Simulation summary

With HSE06, we obtain for N_O in a-InGaZnO4 (O site, original bond lengths 1.82 Å (Ga), 2.01 Å (Zn), 2.11 Å (In)) (remark: a learned potential made the glass; not checked against measurements, and a related check on crystals missed; the RPA puts such levels lower in energy; one site in one model) a transition level (+/−) below Ec of 0.96 eV.